Task: estimate the PBEsol result for YBiO₄ (space group I4₁/amd) ((001)-plane biaxial strain: -1.6%) (remark: doubtful).
Answer: hole mass (harmonic mean over directions) 0.665 m_e